{"formula": "beta-Si3N4", "sg": "P63/m", "case": "P on Si's site next to Ti on Si's site, charge -2, C1 symmetry", "xc": "HSE06 at r2SCAN's lattice", "smallest bond length r(P–N) at the defect centre [Å]": 1.660}